Computed values

- Y2CuGa2 (C2/m): r²SCAN (remark: metallic, and in good metals electrons carry most of the heat) bulk over shear modulus 1.57, longitudinal sound speed 4.93 km/s, transverse sound speed 2.89 km/s, mean sound speed 3.21 km/s, Debye temperature 347 K, minimum lattice thermal conductivity 0.79 W/(m K)
- tetragonal Ir2CaSiAs (P4/nmm): r²SCAN unscreened plasma energy of free electrons 4.11 eV, least unscreened plasma energy over polarisations 2.64 eV, lowest plasmon 19.69 eV, plasmonic quality −ε1/ε2 at 633 nm 0.05, sunlight absorbed by an opaque piece 45 %, daylight through a 10 nm film 28 %